First-principles data

r2SCAN+rVV10 run on Cs2HfO3 (Cmcm) finished: shear modulus = 23 GPa, Young's modulus (Y) = 60 GPa